Computed values

compound; method; remark; barrier for exchange with a surface atom [eV]
a single Ru adatom on one layer of pseudomorphic Zn on Cu(100); r²SCAN+rVV10; "not checked against measurements; a lower site may have been missed; the adatom is metastable, as it's lower once it enters or rearranges the surface; the adatom is partly embedded, or the surface buckles under it; probably depends on the cell's size; functionals disagree on its spin; the added element's arrangement is assumed"; 0.599